[r²SCAN-D4//ωB97X-D3(BJ)] gas-phase ion-pair formation e⁻ + SnEtCl → SnCl⁻ + C2H5⁺ + e⁻ (remark: not checked against measurements): thermochemical threshold energy at 0 K = 8.78 eV
[r²SCAN-D4//ωB97X-D3(BJ)] gas-phase dissociative ionization e⁻ + SiMe2Br → SiMeBr⁺ + CH3 + 2 e⁻ (remark: not checked against measurements): thermochemical threshold energy at 0 K = 10.69 eV
[ωB97M-V//ωB97X-D3(BJ)] dissociative (e,2e) ionization of gas-phase CH2FCF3 to CH2F⁺ and neutral CF3, parent molecule: 1,1,1,2-tetrafluoroethane: thermochemical threshold energy at 0 K = 13.15 eV
[r²SCAN-D4//ωB97X-D3(BJ)] gas-phase dissociative ionization e⁻ + SiHMeCl → SiHMe⁺ + Cl + 2 e⁻ (remark: not checked against measurements): thermochemical threshold energy at 0 K = 12.17 eV
[CCSD(T)//ωB97X-D3(BJ)] gas-phase DI channel e⁻ + POI2 → 2e⁻ + POI⁺ + I (remark: not checked against measurements): thermochemical threshold energy at 0 K = 10.13 eV
[CCSD(T)//ωB97X-D3(BJ)] Br⁻ production by DEA to gas-phase PbBr2 with PbBr as the neutral fragment (remark: not checked against measurements): thermochemical threshold energy at 0 K = -0.41 eV
[r²SCAN-D4//ωB97X-D3(BJ)] dissociative attachment process e + SnOBr → O + SnBr⁻ in the gas phase (remark: not checked against measurements): thermochemical threshold energy at 0 K = 2.06 eV
[ωB97M-V//ωB97X-D3(BJ)] gas-phase dissociative electron attachment e⁻ + In(CH2tBu)Cl2 → InCl2 + CH2tBu⁻ (remark: not checked against measurements): thermochemical threshold energy at 0 K = 2.58 eV
[PBE0-D3(BJ)//ωB97X-D3(BJ)] gas-phase ion-pair formation e⁻ + Zr(NMe2)(OH)2 → Zr(NMe2)(OH)⁺ + OH⁻ + e⁻ (remark: not checked against measurements): thermochemical threshold energy at 0 K = 9.62 eV
[PBE0-D3(BJ)//ωB97X-D3(BJ)] gas-phase dissociative electron attachment e⁻ + Hf(OMe)4(AsH3) → Hf(OMe)4⁻ + AsH3 (remark: not checked against measurements): thermochemical threshold energy at 0 K = 0.78 eV
[r²SCAN-D4//ωB97X-D3(BJ)] the gas-phase dissociative ionization e⁻ + AsBr → As + Br⁺ + 2 e⁻ (remark: not checked against measurements): thermochemical threshold energy at 0 K = 14.63 eV
[ωB97M-V//ωB97X-D3(BJ)] the gas-phase dissociative ionization e⁻ + HfF4(PMe3) → HfF3(PMe3)⁺ + F + 2 e⁻ (remark: not checked against measurements): thermochemical threshold energy at 0 K = 12.26 eV
[B2GP-PLYP-D3(BJ)//ωB97X-D3(BJ)] gas-phase dissociative ionization e⁻ + MoCpMe(CO)3 → MoMe(CO)3⁺ + Cp + 2 e⁻ (remark: not checked against measurements): thermochemical threshold energy at 0 K = 11.78 eV
[B2GP-PLYP-D3(BJ)//ωB97X-D3(BJ)] gas-phase ion-pair formation e⁻ + GePhCl3 → GePhCl2⁺ + Cl⁻ + e⁻ (remark: not checked against measurements): thermochemical threshold energy at 0 K = 7.60 eV
[ωB97M-V//ωB97X-D3(BJ)] gas-phase dissociative electron attachment e⁻ + AlMe2Et → AlMe2 + C2H5⁻ (remark: not checked against measurements): thermochemical threshold energy at 0 K = 3.61 eV
[ωB97M-V//ωB97X-D3(BJ)] gas-phase ion-pair formation e⁻ + Hf(MeCp)(NMe2)2 → Hf(NMe2)2⁺ + MeCp⁻ + e⁻ (remark: not checked against measurements): thermochemical threshold energy at 0 K = 8.39 eV
[CCSD(T)//ωB97X-D3(BJ)] the gas-phase dissociative ionization e⁻ + MoMeF → MoMe + F⁺ + 2 e⁻ (remark: not checked against measurements): thermochemical threshold energy at 0 K = 22.48 eV
[B2GP-PLYP-D3(BJ)//ωB97X-D3(BJ)] gas-phase dissociative electron attachment e⁻ + Zr(tBu)Cl3 → Zr(tBu)Cl2⁻ (rearranged) + Cl (remark: not checked against measurements; a ground state's spin is unsure): thermochemical threshold energy at 0 K = 4.32 eV
[ωB97M-V//ωB97X-D3(BJ)] electron-induced loss of a singly charged fluorine cation from gas-phase CF2ClI leaving neutral CFClI and 2 free electrons: thermochemical threshold energy at 0 K = 22.29 eV
[ωB97M-V//ωB97X-D3(BJ)] gas-phase dissociative ionization e⁻ + MoO2(OEt) → MoO(OEt)⁺ + O + 2 e⁻ (remark: not checked against measurements): thermochemical threshold energy at 0 K = 13.71 eV
[B2GP-PLYP-D3(BJ)//ωB97X-D3(BJ)] gas-phase dissociative ionization e⁻ + Ga(CH2tBu)Cl2 → Ga(CH2tBu)Cl + Cl⁺ + 2 e⁻ (remark: not checked against measurements): thermochemical threshold energy at 0 K = 17.23 eV
[r²SCAN-D4//ωB97X-D3(BJ)] the gas-phase ion-pair formation e⁻ + CHCl2I → CCl2I⁺ + H⁻ + e⁻ (remark: not checked against measurements): thermochemical threshold energy at 0 K = 10.77 eV
[CCSD(T)//ωB97X-D3(BJ)] gas-phase ion-pair formation e⁻ + InMe(SH) → InMe⁺ + SH⁻ + e⁻ (remark: not checked against measurements): thermochemical threshold energy at 0 K = 6.93 eV
[ωB97M-V//ωB97X-D3(BJ)] O⁻ production by DEA to gas-phase B(O)H with BH as the neutral fragment (remark: not checked against measurements): thermochemical threshold energy at 0 K = 8.10 eV
[ωB97M-V//ωB97X-D3(BJ)] reaction AlH2(NH2)(g) + e⁻ → AlH2⁻(g) + NH2(g) (remark: not checked against measurements): thermochemical threshold energy at 0 K = 3.62 eV
[PBE0-D3(BJ)//ωB97X-D3(BJ)] gas-phase DI channel e⁻ + BH(PH3) → 2e⁻ + B(PH3)⁺ + H (remark: not checked against measurements): thermochemical threshold energy at 0 K = 11.04 eV
[r²SCAN-D4//ωB97X-D3(BJ)] reaction PtCl(CO)2(g) + e⁻ → PtCl(CO)⁻(g) + CO(g) (remark: not checked against measurements): thermochemical threshold energy at 0 K = -2.26 eV
[ωB97M-V//ωB97X-D3(BJ)] electron-impact ion-pair formation from gas-phase Mo(CO)2 producing Mo(CO)⁻ and CO⁺ (remark: not checked against measurements; a ground state's spin is unsure; spin-contaminated): thermochemical threshold energy at 0 K = 14.94 eV
[PBE0-D3(BJ)//ωB97X-D3(BJ)] electron-impact fragmentation of IrO2I gas into the anion IrO2⁻ and the atomic cation I⁺ (remark: not checked against measurements; includes a large, rough spin-orbit shift): thermochemical threshold energy at 0 K = 9.53 eV
[B2GP-PLYP-D3(BJ)//ωB97X-D3(BJ)] F⁻ production by DEA to gas-phase SF3 with SF2 as the neutral fragment (remark: not checked against measurements): thermochemical threshold energy at 0 K = -0.93 eV
[B2GP-PLYP-D3(BJ)//ωB97X-D3(BJ)] gas-phase ion-pair formation e⁻ + PH2(NEtMe) → PH2⁻ + NEtMe⁺ (rearranged) + e⁻ (remark: not checked against measurements): thermochemical threshold energy at 0 K = 6.79 eV
[PBE0-D3(BJ)//ωB97X-D3(BJ)] gas-phase dissociative ionization e⁻ + c-Si5H10 → H9Si5 (SMILES [SiH]1[SiH2][SiH2][SiH2][SiH2]1) + H⁺ + 2 e⁻, parent molecule: cyclopentasilane (remark: not checked against measurements): thermochemical threshold energy at 0 K = 17.09 eV